Simulation summary

[rev-vdW-DF2] surface-bound MoO2I on silicon-terminated Mo3Si(110): Mo–I bond distance in the adsorbate = 2.93 angstrom, longest Mo–O bond in the adsorbed species = 2.03 angstrom